{"formula": "MgCu₄Bi", "sg": "F-43m", "xc": "optB88-vdW", "remark": "doubtful", "density of states within about 0.4 eV of the Fermi energy [states/eV per atom]": 0.339}
{"formula": "KAuSe", "sg": "Cmcm", "xc": "DFT-HSE06", "calculated E_g [eV]": 2.76}
{"formula": "Ag₂PdO₂ (010)", "sg": "Immm", "case": "4.5 Å film", "xc": "DFT-PBEsol", "surface energy per unit area [J/m2]": 0.89}
{"formula": "LaAuS₂", "sg": "Pmma", "xc": "HISS", "conduction-band effective mass [m_e]": 0.43}
{"formula": "Ti6C5", "sg": "C2/m", "case": "(110) surface, 4.4 Å film", "xc": "DFT-PBEsol", "density of states within about 0.2 eV of the Fermi energy [states/eV per atom]": 0.778}
{"formula": "Pt₃Sn₂SeS₉", "sg": "Cm", "xc": "rev-vdW-DF2", "volume per atom [A^3/atom]": 20.6}
{"formula": "PbFe2HfO6", "sg": "Amm2", "xc": "vdW-DF-cx", "remark": "not the ground state", "calculated E_LUMO − E_HOMO [eV]": 0.181}
{"formula": "RuCu₄Al₅", "sg": "Cm", "case": "neutral vacancy on the Al sublattice (V_Al) (next to 5 Al, 4 Cu and 2 Ru), 30-atom cell", "xc": "DFT-r2SCAN", "density of states within about 0.4 eV of the Fermi energy [states/eV per atom]": 0.336}